Calculated properties

Task: estimate the r2SCAN result for Mn at the Σ13 (431)[$\bar{1}$11] symmetric tilt grain boundary in fcc Cu (substitutional at the most open Cu site, one solute per 0.98 nm²) (remark: this method missed its lab check).
Answer: segregation energy from substitutional solution in bulk copper (negative when the solute is bound) -0.43 eV